Simulation summary

detailed balance with unit sticking on r²SCAN+rVV10//rev-vdW-DF2 run on vtms adsorbed on Al-terminated θ-CuAl2(001), vtms: vinyltrimethylsilane, SiC5H12 (remark: the same calculation in rev-vdW-DF2 missed its lab check on binding energies) finished: log10(k_des/s⁻¹) at 200 °C = 0.4, log10(k_des/s⁻¹) at 300 °C = 3.5, log10(k_des/s⁻¹) at 400 °C = 5.6
HSE run on a Si dangling bond (backed by two O and one Si) with added F near the interface of SiO2 on Si(111), 1.4 Å into the amorphous SiO2 from interface 1 (remark: one site in one model) finished: total spin moment in charge state 0 = 0.00 μ_B, nearest-neighbor distance of the F atom, to Si, charge state 0 = 1.61 Å, IAO charge on the fluorine atom (q = 0) = -0.54 e
HSE06-D3(BJ)//r²SCAN+rVV10 run on a-SiO2 with an OH site density of 4.1 sites/nm², reaction O-H* + HfCl4 → O-HfCl3* + HCl at a full inhibitor layer of trimethoxy(phenyl)silane (bound by SiPh(OMe)3 + H* → SiC8H11O2* + CH4O; 2.1 per nm²), 1.45 nm² cell (remark: not checked against measurements; one patch of a glass that a learned potential made; the slab has a lower form) finished: transition-state energy relative to the separated reactants = -0.68 eV, activation barrier relative to the adsorbed state = 0.73 eV, ΔETS, inhibited minus uninhibited surface, each at its best site = 0.06 eV, reaction energy from the separated reactants to the adsorbed products = -0.86 eV, reaction energy between isolated reactants and isolated products = -0.60 eV
r²SCAN+rVV10 run on amorphous SiC:H dielectric whose H atomic fraction is 42% (represented by Si40C44H60), reaction Si-CH3 + HCl → Si-Cl + CH4 of one molecule with one Si-CH3 bond, at one 1.89 Å bond picked as typical, with the attacked Si bonded to 3 C and 1 Si, and the leaving C to 3 H and 1 Si at angles of 107°, 107° and 119° to the bond (remark: this method missed its lab check on reaction energies; the glass is a bond-switching model) finished: reaction energy ΔE (from the isolated molecule and bare glass, byproduct released as gas, negative if favorable) = -1.29 eV
DFT-LDA run on TiO2 (anatase, 8 f.u.) with La on 2 of the Ti sites and 2 Li in interstitial positions, lowest arrangement found, stress-free, space group P-1, the ideal anatase cell's axes a ≤ b (remark: not checked against measurements; the anatase cell is partly reconstructed) finished: unit cell parameter a = 3.709 Å, length of lattice vector b = 3.821 Å, unit cell parameter c = 11.026 Å, volume per f.u. = 38.30 Å³, maximum lattice angle deviation from 90° = 11.1 degrees
PBEsol on HSE06 geometries run on diamond cubic Si (Fd-3m), C on Si's site next to interstitial C, charge -1, spin 1/2, about C2v symmetry, nucleus: Si with 4 Si at 2.34 to 2.36 Å, 5.49 Å from the atom with the most spin, mean of 4 alike (remark: the isotropic part lacks core polarization) finished: ²⁹Si a_iso = -11.9 MHz, anisotropic HF interaction constant b for ²⁹Si (defined by A∥ = a + 2b) = -0.87 MHz
ωB97M-V//ωB97X-D3(BJ) run on gaseous AlH2(SiH3), name: dihydrido(silyl)aluminium (remark: not checked against measurements) finished: first vertical ionization energy = 9.83 eV, adiabatic IP = 8.93 eV, electron affinity at the fixed neutral geometry = 0.46 eV, adiabatic electron affinity = 0.72 eV, first VDE of the corresponding monoanion = 1.31 eV
GGA-PBEsol run on F interstitial located at the Sigma 5 (210)[001] symmetric tilt boundary in L12-ordered Al3Sc, one solute atom per 1.12 nm² (remark: not checked against measurements) finished: Rice-Wang change in work of separation per solute atom, solute at its most stable site on either fracture surface (negative if embrittling) = -1.44 eV